Simulation summary

* monoclinic hafnia, Ru_i defect, spin magnetic moments of 1 and 0 μB in charge states -1 and -2, respectively: HISS (remark: one charge is never the lowest (negative U); such barriers missed their lab check, and real ones can be far lower) electron capture barrier Eb (classical, CCD, initial charge state q = -1) 0.00 eV, ΔEb for e⁻ capture (Marcus), initial charge state -1 0.00 eV